Simulation summary

formula & space group & functional & MAE per unit volume [MJ/m³] & E$_{MCA}$ [meV per magnetic atom] \\
\hline
trigonal NiCr$_{2}$Te$_{6}$ & P$\bar{3}$1m & r2SCAN + SOC & -1.14 & -0.81 \\
tetragonal HfZr$_{2}$Fe$_{3}$ & P4/mmm & r2SCAN + SOC & 1.60 & 0.32 \\
rhombohedral V$_{2}$PtN & R$\bar{3}$m & r2SCAN + SOC & 1.09 & 0.16 \\
hexagonal Hf$_{6}$MnIn$_{2}$ & P$\bar{6}$2m & r2SCAN + SOC & 0.41 & 0.48 \\